Computed values

Calculations on bulk GaSb (F-43m) in which 3.12% of the gallium sites are occupied by magnesium (impurity density 5.5×10²⁰ cm⁻³) (neutral dopant repeated periodically, cell clamped at the dopant-free r2SCAN+rVV10 lattice, SO coupling ignored) with LAK on r2SCAN geometries (remark: not checked against measurements) yield a shift on doping of the lowest level into which the conduction band edge splits of 0.039 eV, a spectral weight of the lowest level into which the conduction band edge splits of 82 %, a shift on doping of the second-lowest level into which the conduction band edge splits of 0.312 eV and a spectral weight of the second-lowest level into which the conduction band edge splits of 10 %. Calculations on bulk ZnSe (F-43m) in which 1.56% of the zinc sites are occupied by indium (impurity density 3.4×10²⁰ cm⁻³) (periodically doped with neutral impurities, r2SCAN cell parameters from before doping, excluding SOC) with TASK on r2SCAN geometries (remark: not checked against measurements; its carriers are neither clearly free nor bound; the conduction band edge is ill-defined) yield a shift on doping of the lowest level into which the conduction band edge splits (majority spin) of -0.241 eV, a spectral weight of the lowest level into which the conduction band edge splits (majority spin) of 62 %, a shift on doping of the second-lowest level into which the conduction band edge splits (majority spin) of 0.240 eV and a spectral weight of the second-lowest level into which the conduction band edge splits (majority spin) of 37 %. Calculations on bulk BAs (F-43m) in which 1.56% of the arsenic sites are occupied by tellurium (impurity density 5.7×10²⁰ cm⁻³) (periodically doped with neutral impurities, r2SCAN cell parameters from before doping, excluding SOC) with TASK on r2SCAN geometries (remark: not checked against measurements) yield a shift on doping of the lowest level into which the conduction band edge splits of -0.073 eV, a spectral weight of the lowest level into which the conduction band edge splits of 83 %, a shift on doping of the second-lowest level into which the conduction band edge splits of -0.017 eV and a spectral weight of the second-lowest level into which the conduction band edge splits of 15 %. With DFT-r2SCAN, we obtain for GaSb (F-43m) with C on 1.56% of the Sb sites (2.7×10²⁰ cm⁻³) (periodic array of neutral dopants, at the undoped r2SCAN+rVV10 lattice, no spin-orbit coupling) (remark: not checked against measurements) a shift on doping of the lowest level into which the conduction band edge splits of -0.273 eV, a spectral weight of the lowest level into which the conduction band edge splits of 53 %, a shift on doping of the second-lowest level into which the conduction band edge splits of 0.141 eV and a spectral weight of the second-lowest level into which the conduction band edge splits of 38 %. With TASK on r2SCAN geometries, we obtain for wurtzite CdS (P6₃mc) containing 1.2×10²¹ cm⁻³ of In on the Cd site (6.25% substitution) (neutral dopant repeated periodically, cell clamped at the dopant-free r2SCAN+rVV10 lattice, SO coupling ignored) (remark: not checked against measurements; its carriers are neither clearly free nor bound; the conduction band edge is ill-defined) a shift on doping of the lowest level into which the conduction band edge splits (majority spin) of -0.452 eV, a spectral weight of the lowest level into which the conduction band edge splits (majority spin) of 70 %, a shift on doping of the second-lowest level into which the conduction band edge splits (majority spin) of 0.524 eV and a spectral weight of the second-lowest level into which the conduction band edge splits (majority spin) of 28 %. With HSE06 on r2SCAN+rVV10 geometries, we obtain for 2H-MoTe2 (P63/mmc) with Br on 6.25% of the Te sites (1.6×10²¹ cm⁻³) (bulk layered crystal, periodic array of neutral dopants, at the undoped r2SCAN+rVV10 lattice, site symmetry m, no spin-orbit coupling) (remark: not checked against measurements; another form is close in energy, and other methods may prefer it; the conduction band edge is ill-defined) a shift on doping of the lowest level into which the conduction band edge splits (minority spin) of -0.009 eV, a spectral weight of the lowest level into which the conduction band edge splits (minority spin) of 34 %, a shift on doping of the second-lowest level into which the conduction band edge splits (minority spin) of 0.131 eV and a spectral weight of the second-lowest level into which the conduction band edge splits (minority spin) of 47 %. Calculations on c-SrTiO3:Cl (Pm-3m) with Cl_O on 4.17% of O sites, 2.1×10²¹ cm⁻³ (periodically doped with neutral impurities, r2SCAN cell parameters from before doping, excluding SOC) with TASK on r2SCAN geometries (remark: not checked against measurements; forms that distort the whole host were lower) yield a shift on doping of the lowest level into which the conduction band edge splits of -0.002 eV, a spectral weight of the lowest level into which the conduction band edge splits of 53 %, a shift on doping of the second-lowest level into which the conduction band edge splits of 0.167 eV, a spectral weight of the second-lowest level into which the conduction band edge splits of 33 %, a shift on doping of the third-lowest level into which the conduction band edge splits of 0.211 eV and a spectral weight of the third-lowest level into which the conduction band edge splits of 11 %. Calculations on N-doped 2H-MoS2 (P63/mmc) with 2.08% of S sites substituted (7.7×10²⁰ cm⁻³) (periodically doped bulk layered solid, neutral dopants, cell held at the pristine r2SCAN+rVV10 size and shape, no spin-orbit interaction) with LAK on r2SCAN+rVV10 geometries (remark: not checked against measurements) yield a shift on doping of the lowest level into which the conduction band edge splits of 0.042 eV, a spectral weight of the lowest level into which the conduction band edge splits of 84 %, a shift on doping of the second-lowest level into which the conduction band edge splits of 0.192 eV and a spectral weight of the second-lowest level into which the conduction band edge splits of 10 %.